HSE06 predicts that oxygen vacancy (V_O) close to the interface between amorphous HfO2 and amorphous InGaZn4O7 (2.7 Å into the amorphous InGaZn4O7 from interface 1) (remark: one site in one model; one charge is only metastable; the glass itself may hold the carrier; includes a wider rearrangement of the stack; an unsure charge correction; a lower structure may be missing; this method missed its lab check) has an ε(+2/0) − E_VBM, a-InGaZn4O7 of 3.34 eV.

HISS predicts that N on O's site near the interface of amorphous Al2O3 on amorphous InGaZn4O7 (2.3 Å into the amorphous Al2O3 from interface 1, at a site bonded to 4 Al) (remark: one site in one model; a metastable level in HSE06; includes a wider rearrangement of the stack; not converged with the cell's size; the same calculation in HSE06 missed its lab check) has an ε(+4/+3) − E_VBM, a-InGaZn4O7 of 2.43 eV.